{"formula": "BaAlInPo4", "sg": "P4222, #93", "xc": "WC", "remark": "doubtful: it includes the strain energy of another functional's geometry", "energy relative to the I222 order [meV/atom]": 2.020}
{"formula": "RbKMgSnTe4", "sg": "P4222, #93", "xc": "DFT (LDA)", "energy relative to the I222 order [meV/atom]": 44.97}